First-principles data

With r2SCAN, we obtain for GaAlB2N4 (Cm) (-2% biaxial strain in the (100) plane) a d_max from Ga to its first coordination shell of 1.906 Å and a strain component in the direction normal to (100) of 0.999 %.

With PBEsol, we obtain for ordered Ga0.5Al0.5N (Pm, monoclinic) (-1.5% biaxial strain in the (100) plane) a d_max from Ga to its first coordination shell of 2.112 Å and a strain component in the direction normal to (100) of 0.708 %.

With PBEsol, we obtain for ordered In0.75Ga0.25P0.25Sb0.5As0.25 (Pmm2, orthorhombic) (-3% uniaxial strain along [001]) a d_max from Ga to its first coordination shell of 2.612 Å and a ⟨ε_⊥⟩ of 1.098 %.

With r2SCAN, we obtain for ordered Ga0.75Al0.25P (Cm, monoclinic) (+1% biaxial strain in the (010) plane) a d_max from Ga to its first coordination shell of 2.381 Å and a strain component in the direction normal to (010) of -0.503 %.

With PBE, we obtain for TlGaSe2 (I222) (+3% uniaxial strain along [010]) a d_max from Ga to its first coordination shell of 4.076 Å and a ⟨ε_⊥⟩ of -0.872 %.

Calculations on ordered Al0.5Ga0.5P0.75As0.25 (Pm, monoclinic) (-0.8% uniaxial strain along [100]) with PBEsol yield a d_max from Ga to its first coordination shell of 2.435 Å and a ⟨ε_⊥⟩ of 0.157 %.

Calculations on In3GaAl2Sb6 (Cm) (+1.6% biaxial strain in the (100) plane) with PBEsol yield a d_max from Ga to its first coordination shell of 2.739 Å and a strain component in the direction normal to (100) of -0.990 %.

With PBEsol, we obtain for Ga (Cmce, orthorhombic) (-1.5% biaxial strain in the (001) plane) a d_max from Ga to its first coordination shell of 2.737 Å and a strain component in the direction normal to (001) of 1.144 %.

With PBEsol, we obtain for GaAlO3 (Cm, monoclinic) (+1.5% uniaxial strain along [001]) a d_max from Ga to its first coordination shell of 2.053 Å and a ⟨ε_⊥⟩ of -0.500 %.

Calculations on In5GaAs6 (Pm, monoclinic) (-0.75% biaxial strain in the (010) plane) with PBE yield a d_max from Ga to its first coordination shell of 2.571 Å and a strain component in the direction normal to (010) of 0.642 %.

Calculations on Y2ScGaAlN5 (Cm) (+1.5% uniaxial strain along [100]) with PBEsol yield a d_max from Ga to its first coordination shell of 2.218 Å and a ⟨ε_⊥⟩ of -0.350 %.

With PBE, we obtain for ordered GaP0.5As0.5 (Pmc2_1, orthorhombic) (+2.4% uniaxial strain along [010]) a d_max from Ga to its first coordination shell of 2.512 Å and a ⟨ε_⊥⟩ of -0.471 %.

Calculations on CuGaAsCl (I2_12_12_1, orthorhombic) (-1.6% biaxial strain in the (100) plane) with PBE yield a d_max from Ga to its first coordination shell of 2.620 Å and a strain component in the direction normal to (100) of 1.553 %.

With PBE+D3(BJ), we obtain for Ga6SeS5 (Cm, monoclinic) (+1% biaxial strain in the (100) plane) a d_max from Ga to its first coordination shell of 2.468 Å and a strain component in the direction normal to (100) of -0.832 %.

With r2SCAN, we obtain for ThCoGa4 (Cmcm, orthorhombic) (-1.5% uniaxial strain along [001]) a d_max from Ga to its first coordination shell of 3.229 Å and a ⟨ε_⊥⟩ of 0.490 %.

Calculations on ordered In0.25Ga0.75N (Pm, monoclinic) (-2% uniaxial strain along [010]) with PBE yield a d_max from Ga to its first coordination shell of 2.018 Å and a ⟨ε_⊥⟩ of 0.477 %.

Calculations on ordered In0.5Ga0.25Al0.25N (Cm, monoclinic) (+2% uniaxial strain along [100]) with PBE yield a d_max from Ga to its first coordination shell of 2.037 Å and a ⟨ε_⊥⟩ of -0.529 %.

Calculations on Zn2GaAl3O8 (Cm) (-1% uniaxial strain along [001]) with PBE yield a d_max from Ga to its first coordination shell of 2.075 Å and a ⟨ε_⊥⟩ of 0.361 %.

Calculations on Ti4GaAl3 (Pmmm) (+1% biaxial strain in the (010) plane) with PBE yield a d_max from Ga to its first coordination shell of 2.853 Å and a strain component in the direction normal to (010) of -0.680 %.

With PBE, we obtain for ordered In0.5Ga0.5AlO3 (Cm, monoclinic) (-3% uniaxial strain along [100]) a d_max from Ga to its first coordination shell of 1.959 Å and a ⟨ε_⊥⟩ of 0.914 %.

With PBE, we obtain for ordered In0.25Ga0.5Al0.25P (Pm, monoclinic) (-1% uniaxial strain along [001]) a d_max from Ga to its first coordination shell of 2.414 Å and a ⟨ε_⊥⟩ of 0.234 %.

With PBEsol, we obtain for La2Ni2GaAs (Imm2, orthorhombic) (+0.5% biaxial strain in the (001) plane) a d_max from Ga to its first coordination shell of 2.417 Å and a strain component in the direction normal to (001) of -0.590 %.

Calculations on CuGaO2 (Cmc2_1, orthorhombic) (+0.5% biaxial strain in the (001) plane) with rev-vdW-DF2 yield a d_max from Ga to its first coordination shell of 2.000 Å and a strain component in the direction normal to (001) of -0.655 %.

Calculations on InGa2Al3N6 (Cm, monoclinic) (-2.4% biaxial strain in the (010) plane) with PBE yield a d_max from Ga to its first coordination shell of 2.012 Å and a strain component in the direction normal to (010) of 1.711 %.